First-principles data

Pb3Sn3Se2Te4 (space group #12), +1.5% (010) biaxial strain; rVV10 (remark: doubtful: the gap is so narrow that the bands may be crossed or inverted); theoretical direct gap E_g,dir 0.169 eV
Ba2PtSe (space group #123); DFT (PBEsol); theoretical direct gap E_g,dir 1.181 eV